Calculated properties

hybrid DFT (HSE06) predicts that monoclinic KAlS₂ [C2/c] has an average distance between S and its 2 nearest neighbours of 2.254 Å.

rev-vdW-DF2 gives triclinic Se₅S₃ [P1] an average distance between S and its 2 nearest neighbours of 2.267 Å.